Calculated properties

ScGa5Al2O12 (space group R3, #146) / DFT-PBEsol / hole mass (harmonic mean over directions) 2.190 m_e
HgZrTa2O8 (space group Cm, #8) / DFT-PBE (remark: doubtful) / hole mass (harmonic mean over directions) 2.130 m_e